## TiF4 adsorbed on Al-terminated Al3Ti(110) precovered with 17.1 H per nm², 1.4 nm² cell
rev-vdW-DF2 results
remark: the search may have missed a lower arrangement of the layer
q_ads (Bader): -0.39 e
work function shift upon adsorption: 0.51 eV
wavenumber of the stiffest harmonic adsorbate mode: 756 cm^-1

## reaction SiH4* → SiH3* + H* on Si-terminated PtSi(011) (axes b < a < c) precovered with 3.8 CH3 per nm², periodic surface cell of 1.58 square nanometres
r²SCAN+rVV10//rev-vdW-DF2 results
remark: not checked against measurements
reaction energy with each species adsorbed separately: -1.53 eV

## TS2 (Si–N hydrolysis by H2O, SiBN model cluster SiF3-NHBH2, aqueous phase), 3 further explicit waters, in pure water, associative path; at this point: 3 H transfers
ωB97M-V/SMD//B3LYP-D4 results
Si(central)–N(leaving) Wiberg index: 0.54
central Si atomic charge (IAO): 1.99 e
IAO-derived partial atomic charge on the N being displaced: -0.93 e

## a regular Si-Si bond near the interface of SiO2 on Si0.75Ge0.25(001) strained to Si, 1.5 Å into the Si0.75Ge0.25 from interface 1, total charge 0, reaction: Si-Si + H2 → Si-H + H-Si
HISS results
remark: one path at one site in one model; not checked against measurements
forward reaction barrier: 1.25 eV
reverse energy barrier: 1.66 eV
energy change of the reaction (products minus reactants): -0.41 eV

## alpha-Al2O3 in R-3c, Hf on Al's site next to interstitial H, net spin 0 μB at charge 0 and 1 μB at charge -1
DD-r²SCAN results
remark: such values missed their lab check
0 K emission peak width (FWHM) for capture of a VBM hole by the -1 charge state: 0.75 eV

## SrO in Fm-3m, mode I cleavage on (111), stepped cut, 7.30 Å × 7.30 Å cell with a cell angle of 60°
PBEsol on rescaled r²SCAN geometries results
remark: not checked against measurements; may depend on the slab's thickness
relaxed W_sep (two-surface total, lowest-energy r2SCAN geometry found): 2.46 J m⁻²

## non-polar orthorhombic (Pbcn) Hf0.5Zr0.5O2 with La on 3.12% of the cation sites and F on 1.56% of the anion sites, stress-free, one quasi-random Zr16Hf15LaO63F cell
HSE06 on r²SCAN+rVV10 geometries results
remark: not checked against measurements
top of the occupied states relative to that of the polar Pca2_1 phase, anion-aligned: -0.29 eV
CBO with respect to the polar Pca21 phase, aligned at the anions: 0.19 eV

## interstitial O near the interface of amorphous ZrO2 on amorphous Al2O3, 5.3 Å into the amorphous ZrO2 from interface 1, bonded to 3 Zr at charge +2, bonded to 3 Zr at charge -2
DFT-HSE06 results
remark: one site in one model; the defect moves or rebonds away from this site; its depth differs with its charge; this method missed its lab check
isotropic O-17 hyperfine coupling constant of the atom with the largest spin density, charge state +2: -44.7 MHz

## non-crystalline In-Ga oxide of metal composition In:Ga = 3:1, O atom (bonded to 2 In and 1 Ga; 2.92 Å from the defect) at an O vacancy (charge 0; the missing O was bonded to 4 In; nearest metals In at 1.8 Å, In at 2.0 Å, In at 2.4 Å, In at 2.6 Å and In at 3.3 Å)
DFT-r2SCAN results
remark: not checked against measurements; a learned potential made the glass; it may ionize in a larger cell; with the core hole its sign may differ
initial-state chemical shift of the O 1s binding energy from its mean in the defect-free film: 0.22 eV
initial-state contribution to the O 1s binding energy shift, referenced to the same atom with no defect present: 0.20 eV

## a single Mg adatom at an A step (with a square microfacet) of Co(0001)
transition-state theory on RPBE results
remark: the same calculation in r2SCAN+rVV10 missed its lab check on barriers; the program warned about an electronic state
hop frequency per pathway along the bottom of the step at 25 °C: 2.8e+10 s⁻¹
hop frequency per pathway along the bottom of the step at 100 °C: 7.1e+10 s⁻¹

## VN in P-6m2, Ir impurity, chemical potentials bounded by the elemental phases or spontaneous vacancy formation, competing compounds not considered
RPBE on r²SCAN geometries results
remark: not checked against measurements; this route is in doubt
activation energy for interstitial diffusion at equilibrium under V-rich conditions, referenced to the most stable site: 8.61 eV
activation energy for interstitial diffusion at equilibrium under N-rich conditions, referenced to the most stable site: 10.55 eV

## alpha-quartz SiO2, Mg_Si–S_O complex, charge -1, spin 1/2, about C1 symmetry, nucleus: O with 2 Si at 1.61 Å, 3.45 Å from the atom with the most spin
PBEsol on HSE06 geometries results
¹⁷O isotropic hyperfine coupling constant: -2.08 MHz
uniaxial hyperfine constant b of the oxygen-17 nucleus (A∥ = a + 2b): -0.77 MHz
¹⁷O nuclear quadrupole coupling e²Qq/h: -5.17 MHz
Voronoi atomic spin population ρ: 0.007 electrons

## Rh in Fm-3m, cleavage through a sheet of interstitial He in the (111) plane, 4.0 He per nm² or 1 per 4 primitive cells of the plane, neutral cell, cut between atomic planes 2.19 Å apart, with He on the relaxed surface after cleaving
DFT-r2SCAN results
remark: r2SCAN probably overstates the clean faces' magnetism
workfunction (of the face with He): 5.1 eV

## Al(C2H5)2Cl on the Al-terminated (110) surface of Al3Ta
rev-vdW-DF2 results
remark: this method missed its lab check on binding energies; some starts fell apart, so it may be short-lived
ΔG_ads (harmonic approximation, 300 °C, 10 Pa): -0.03 eV
ΔG_ads (harmonic approximation, 400 °C, 10 Pa): 0.25 eV

## cubic AlP, point defect La_Al, charge-neutral
DFT-r2SCAN results
La–P distance to the 4 nearest P neighbors: 2.76 Å
k_stretch(La–P) for the 4 nearest P atoms: 6.9 eV/Å²

## a-InGaZnO (In:Ga:Zn = 2:3:1), H atom (neighbours Ga at 1.76 Å (which has 4 O), Zn at 1.84 Å (2 O), Ga at 1.92 Å (4 O); nearest O at 2.36 and 2.42 Å) at an O vacancy holding one H (charge -1; as H on metal; the missing O was bonded to 1 In, 2 Ga and 1 Zn; nearest metals Zn at 1.6 Å, Ga at 2.0 Å, Ga at 2.1 Å, In at 2.5 Å and Ga at 2.9 Å)
HSE06 on r²SCAN geometries results
remark: such values missed their lab check, which had only other elements; a learned potential made the glass; it may ionize in a larger cell; metals trap two of the electrons, and in HSE06 such forms are almost never as stable as charge +1
²H quadrupole coupling constant C_Q: -0.042 MHz
electric field gradient asymmetry parameter: 0.29

## Mo3Al in Pm-3n, He bound to the Mo vacancy, He coordination: 10 Mo + 4 Al
r²SCAN+rVV10 on rescaled r²SCAN geometries results
remark: not checked against measurements
binding energy of interstitial helium to the vacancy excluding ZPE (positive for attraction): 3.62 eV
energy released when the vacancy captures an interstitial He atom (positive if exothermic, with r²SCAN zero-point correction): 3.63 eV

## amorphous In-Ga-Zn oxide (In:Ga:Zn = 1:3:6), 42 Zn atoms, defect-free, quenched sample 6
HSE06 on r²SCAN geometries results
remark: such values missed their lab check; a learned potential made the glass
overall mean magnitude of the ⁶⁷Zn NMR quadrupolar coupling C_Q: 22.1 MHz
mean abs(C_Q) of ⁶⁷Zn (37 sites, Zn–O CN = 4): 22.5 MHz
mean abs(C_Q) of ⁶⁷Zn (4 sites, Zn–O CN = 5): 20.3 MHz

## aqueous-phase H3O⁺-promoted hydrolysis of the Si–O linkage in Si(OH)3-OH, with 2 extra explicit water molecules and 1 M etchant, via an associative route
PBE0-D3(BJ)/SMD//B3LYP-D4 results
remark: this method missed its lab check; probably too high, as the hydronium must stay beside the bond
Gibbs free energy barrier at 25 °C (largest rise from the reactants or any preceding minimum): 57.8 kJ/mol
log10 of the per-bond transition state theory rate in s⁻¹ at 25 °C in 1 M etchant: 2.7

## non-crystalline In-Zn oxide of metal composition In:Zn = 1:2, O atom (bonded to 2 In and 2 Zn; 2.75 Å from the defect) at interstitial H (charge -1; as H on metal; nearest metals In at 1.9 Å, In at 2.0 Å, Zn at 2.8 Å, In at 2.9 Å and Zn at 3.1 Å)
DFT-r2SCAN results
remark: such values missed their lab check; a learned potential made the glass; usually not the lowest form at this charge
electric quadrupole coupling constant C_Q of the O-17 nucleus: -2.93 MHz
electric field gradient asymmetry parameter: 0.87

## polar orthorhombic (Pca21) ZrO2 with C on 1.56% of the anion sites and compensating vacancies on 1.56% of the O sites, zero stress, Zr32CO62 supercell, homogeneous switching with the polar and spacer layers exchanging roles
DFT-PBEsol results
remark: the same calculation in r2SCAN+rVV10 missed its lab check; real films switch at far lower fields
ideal coercive field from the steepest point of the switching energy profile, forward: 6.5 MV/cm
ideal coercive field from the steepest point of the switching energy profile, backward: 5.7 MV/cm

## free-standing (100)-cut slab of CaF₂-type CeO2 (Fm-3m) containing 6 cation planes, biaxial strain ε = -2%, bare surfaces
r²SCAN on r²SCAN+rVV10 geometries results
remark: not checked against measurements
γ_surf (mean of both faces, relative to the equally strained crystal): 1.7 J m⁻²
energy relative to the bulk cubic (fluorite, Fm-3m) phase without strain: 542.6 meV per cation
energy of the equally strained crystal that it was cut from relative to the bulk cubic (fluorite, Fm-3m) phase without strain: 51.9 meV per cation
abs. face-to-face vacuum-level offset: 0.00 eV

## non-crystalline In-Ga oxide of metal composition In:Ga = 1:1, O atom (bonded to 2 In and 1 Ga at 1.84 to 2.14 Å), non-defective cell, melt-quench realization 7
HSE06 on r²SCAN geometries results
remark: such values missed their lab check; a learned potential made the glass
electric quadrupole coupling constant C_Q of the O-17 nucleus: 5.60 MHz

## Rh_i in amorphous La2Si2O7, charge state +1, EF at midgap, averaged over the lowest-energy site of each cell
DFT-r2SCAN results
remark: not checked against measurements; a learned potential made the glass; the glass settled further in some cells
dissolution energy relative to bulk Rh: 1.91 eV
solution energy (atomic Rh reference): -3.49 eV